{"formula": "tetragonal Ba2CdNbO6", "sg": "I4/m", "xc": "r2SCAN", "formation energy from the elements [eV/atom]": -2.58}
{"formula": "monoclinic HgS", "sg": "C2/c", "xc": "r2SCAN", "shear modulus μ [GPa]": 11, "Young modulus [GPa]": 27}
{"formula": "rhombohedral Cu6HfITaTe7", "sg": "R3m", "xc": "r2SCAN", "net magnetic moment μ [μB per atom]": 0.00}
{"formula": "Lu7SbSe7", "sg": "F-43m", "xc": "r2SCAN", "hyperbolic bandwidth [eV]": 0.00, "C*": 15, "lightness in CIE L*a*b* colour space": 44, "a*": 8, "CIE 1976 colour parameter b*": -13, "smallest eigenvalue of the plasma frequency tensor [eV]": 3.88}
{"formula": "cubic Ba2O6PoZr", "sg": "Fm-3m", "xc": "an independent-particle absorption spectrum (r²SCAN, shifted to HSE06's gap)", "calculated absorption onset relative to the band gap [eV]": 0.05, "optical birefringence at 589 nm": 0.000, "n(589 nm)": 2.25}
{"formula": "rhombohedral Pt7Te6", "sg": "R-3m", "xc": "r²SCAN+D4", "shear modulus μ [GPa]": 25, "Young modulus [GPa]": 66}
{"formula": "trigonal Ge2O6Ti", "sg": "P-31m", "case": "temperature: 300, grain: 20", "xc": "Boltzmann equation in PET-MAD, on a structure that the potential relaxed and DFT didn't", "orientationally averaged lattice thermal conductivity κ_lat with grain-boundary scattering (d = 20 nm, T = 300 K, ML potential, BTE) [W/(m K)]": 6.03}
{"formula": "trigonal Ga3Mo4Se11", "sg": "P321", "xc": "DD-r²SCANH with spin-orbit coupling", "calculated electronic band gap [eV]": 1.68}